Zn5STe4 (R3m) by r2SCAN+D4 -> hole mass (harmonic mean over directions) 0.256 m_e
NaInS2 (R3m) by GGA-PBEsol -> hole mass (harmonic mean over directions) 0.728 m_e, shear modulus (Hill average) 22.97 GPa, Young's modulus (Hill average) 59.88 GPa, elastic constant C11 102.4 GPa, elastic constant C12 38.43 GPa
HgTlInSnI4 (Cm) by r²SCAN (remark: doubtful) -> hole mass (harmonic mean over directions) 0.385 m_e
Ca3Mg3N4 (C2) by HLE16 (remark: doubtful) -> hole mass (harmonic mean over directions) 1.288 m_e
CsKPdO2 (C2/m) by TPSS (remark: doubtful) -> hole mass (harmonic mean over directions) 1.723 m_e
MgCu2SiS2Se2 (Fmm2) by SOGGA11 -> hole mass (harmonic mean over directions) 0.503 m_e
MgGeN2 (R-3m) by AM05 -> hole mass (harmonic mean over directions) 0.695 m_e
BaAgBiTe3 (P21/m) by r²SCAN (remark: doubtful) -> hole mass (harmonic mean over directions) 0.679 m_e
BeHg3S4 (I-42m) by GGA-PBEsol -> hole mass (harmonic mean over directions) 0.164 m_e, shear modulus (Hill average) 23.05 GPa, Young's modulus (Hill average) 62.17 GPa, elastic constant C11 88.01 GPa, elastic constant C12 59.09 GPa
HgZn2SeTe2 (Imm2) by rSCAN -> hole mass (harmonic mean over directions) 0.152 m_e
Zn2AsN3 (Cmc21) by r2SCAN+D4 -> hole mass (harmonic mean over directions) 0.927 m_e, highest zone-centre vibration of the computed cell 822.0 cm⁻¹
V4Co4SiGe3 (P-43m) by DFT-LDA (remark: doubtful) -> hole mass (harmonic mean over directions) 1.388 m_e
InGaV2O8 (C2/m) by r²SCAN (remark: doubtful) -> hole mass (harmonic mean over directions) 1.925 m_e
Hf2Ti2Se5S3 (P1) by r2SCAN+rVV10 (remark: doubtful: the gap is so narrow that the bands may be inverted) -> hole mass (harmonic mean over directions) 0.234 m_e
VIn3O4Cl4 (Fmm2) by HSE06+D3(BJ) (remark: doubtful) -> hole mass (harmonic mean over directions) 3.053 m_e
CaPbSeO6 (P312) by SOGGA11 -> hole mass (harmonic mean over directions) 4.803 m_e
Sc4InN5 (I4/m) by r²SCAN -> hole mass (harmonic mean over directions) 0.457 m_e
Zr2SnS2Se4 (P3m1) by r2SCAN+D3(BJ) -> hole mass (harmonic mean over directions) 0.297 m_e
Na2KAt3 (P-3m1) by TM -> hole mass (harmonic mean over directions) 0.716 m_e
SrMg2Se3 (Immm) by r²SCAN -> hole mass (harmonic mean over directions) 0.429 m_e
Na2La2SeS3 (Cm) by GGA-PBEsol -> hole mass (harmonic mean over directions) 0.904 m_e, shear modulus (Hill average) 23.38 GPa, Young's modulus (Hill average) 58.60 GPa, highest zone-centre vibration of the computed cell 245.1 cm⁻¹, energy of mixing from NaLaSe2 and NaLaS2 in the R-3m structure 2.888 meV/atom, Poisson's ratio (Hill average) 0.253
Cd2Zn3Te5 (I-4m2) by SOGGA -> hole mass (harmonic mean over directions) 0.172 m_e, shear modulus (Hill average) 18.86 GPa, Young's modulus (Hill average) 50.03 GPa, elastic constant C11 77.62 GPa, elastic constant C12 25.72 GPa
Ba2SeH2 (I4/mmm) by BEEF-vdW (remark: doubtful) -> hole mass (harmonic mean over directions) 2.234 m_e
RbY2TlTe4 (P-6m2) by GGA-PBEsol -> hole mass (harmonic mean over directions) 0.445 m_e, shear modulus (Hill average) 18.54 GPa, Young's modulus (Hill average) 46.74 GPa, elastic constant C11 53.35 GPa, elastic constant C12 20.41 GPa